According to r2SCAN, Zr2W2N3 (C2/m) has a shortest distance from W to its first shell of neighbours of 2.127 Å and a longest distance from W to its first shell of neighbours of 2.161 Å.
At the M05 level, orthorhombic barium metasilicate (-2.4% biaxial strain parallel to (100)) shows a theoretical smallest direct gap of 7.897 eV.
At the PBEsol level, cesium silver bismuth bromide (Cs2AgBiBr6) (Fm-3m) (under 4.5 GPa) shows a lowest optical phonon at the zone centre (negative if imaginary) of -31.05 cm⁻¹, a mean electronic relative permittivity of 6.122, a long-wavelength refractive index (mean over directions) of 2.474 and a birefringence (extraordinary less ordinary index) of 0.000.
At the PET-MAD-S 1.6+D3(BJ) (machine-learned potential) level, TlGaCl6 (C2) shows a lowest optical phonon at the zone centre (negative if imaginary) of 54.00 cm⁻¹.
According to HSE06, Al7Sb5As2 (R3m) (under 1.5 GPa) has a change in volume of -2.335 %.
At the HSE06 level, Cu2SiSe3 (Cc) shows an onset of strong absorption (10 per μm) of 2.081 eV, a reflectance at 589 nm of 31.65 %, a refractive index at 589 nm of 3.496, an extinction coefficient at 589 nm of 0.497, a refractive index at 193 nm of 2.330 and an extinction coefficient at 193 nm of 1.505.
According to PBEsol+SOC, beta-zirconium (Im-3m) has a density of states within about 0.2 eV of the Fermi level of 1.855 states/eV per atom and a mean Fermi velocity of 3.981 10⁵ m/s.
According to r2SCAN+D3(BJ), HgInTeI (P3m1) (+1.6% biaxial strain parallel to (0001)) has a hole mass (harmonic mean over directions) of 0.335 m_e, an energy relative to the unstrained cell of 2.673 meV/atom and a mean in-plane stress, positive in tension of 0.714 GPa.